Calculated properties

Crystal  Space group  Functional  Remark  Intrinsic resistivity at 300 K [μΩ·cm]
rock-salt AsY  Fm-3m  r2SCAN  doubtful  34.6